First-principles data

Mn2HgS2Te [Imm2, no. 44] | HLE16 (remark: not the ground state) | theoretical band gap 1.31 eV
BaSrMgH6 [P3m1] | r²SCAN | theoretical smallest direct gap 3.581 eV
CaSnSb2O8 [C2/m, no. 12], on the lattice of SrSnSb2O8 | GW (G0W0 from r2SCAN) | theoretical smallest direct gap 3.582 eV
intermetallic InNbPt2 [P4/mmm, no. 123] | r²SCAN | theoretical band gap 0.00 eV
intermetallic Mo3Co2Cu3 [P-62m, no. 189] | MACE-MPA-0 (machine-learned potential) | formation energy 0.22 eV/atom
Mn2Ir2Co2GaSi [P-4m2, no. 115] | GGA-PBEsol (remark: doubtful) | magnetocrystalline anisotropy (positive for an easy axis) -0.056 meV/atom
Al3NP2 [P3m1, no. 156] | r²SCAN | volume 16.8 Å³/atom
MnGeSe4 [C2/m, no. 12] | HSE | magnetic moment 0.48 μB/atom
cubic perovskite SrNbO3, at 15 GPa | optB86b-vdW | density of states within about 0.2 eV of the Fermi level 0.225 states/eV per atom
Na4TiVF10 (sodium titanium vanadium fluoride) [C2/m, no. 12] | r²SCAN | magnetic moment 0.19 μB/atom
gamma-Ge3N4 [Fd-3m, no. 227], -2.4% biaxial strain in the (110) plane | AK13 | electron effective mass 0.32 m_e
Co4Ni4N [I4/mmm], +1.2% uniaxial strain along [001] | SevenNet-l3i5 (machine-learned potential) | energy relative to the unstrained cell 1.230 meV/atom | uniaxial stress, positive in tension 3.231 GPa
intermetallic Nb3Au2 [I4/mmm, no. 139], +3% uniaxial strain along [001], other dimensions held | OFR2 | density of states within about 0.2 eV of the Fermi level 0.720 states/eV per atom | energy relative to the unstrained cell 12.69 meV/atom | uniaxial stress, positive in tension 7.625 GPa
intermetallic PtCoNi14 [Amm2, no. 38] | MACE-MPA-0 (machine-learned potential) | lowest optical phonon at the zone centre (negative if imaginary) 91.07 cm⁻¹
C26H12Br4FeO2S12 [C2/c, no. 15], +1% biaxial strain in the (001) plane | HSE06+D3(BJ) | magnetic moment 0.07 μB/atom
NiIn2O4 [Imma], on the lattice of NiGa2O4 | HSE | largest spin moment on one atom 1.646 μB